Simulation summary

Within GFN1-xTB (tight binding), ordered Si$_{2.5}$Ge$_{0.5}$N$_4$ [#6] (uniaxially strained by -3% along [100]) is found to have a total energy per atom referenced to zero strain of 6.331 meV per atom and a stress along the uniaxial loading direction (positive for tension) of -5.664 GPa.